{"formula": "amorphous SiO2 with 4.1 OH per nm²", "case": "tetrakis(tert-butoxo)hafnium adsorbed on a full inhibitor layer of trimethoxy(propyl)silane (bound by Si(nPr)(OMe)3 + H* → SiC5H13O2* + CH4O; 2.8 per nm²), less one molecule per cell,, 1.45 nm² cell", "xc": "r2SCAN+rVV10", "remark": "not checked against measurements; crowded by its periodic images; one patch of a glass that a learned potential made; the slab has a lower form", "molecular E_ads, negative for exothermic adsorption [eV]": -1.01}